First-principles data

At the r2SCAN+rVV10 level, Mg5CrAs4 (P-3m1, No. 164) shows a crystallographic density Dx of 3.81 g/cm³, a ΔE vs. competing phases of 71 meV per atom, an E_coh of 3.14 eV atom⁻¹ and a DOS at the Fermi level of 0.14 per eV per atom.

According to r2SCAN meta-GGA, Ba2Ag2WTe5 (P-1, No. 2) has a crystallographic density Dx of 6.83 g/cm³, a ΔE vs. competing phases of 80 meV per atom, an E_coh of 3.76 eV atom⁻¹ and a DOS at the Fermi level of 0.13 per eV per atom.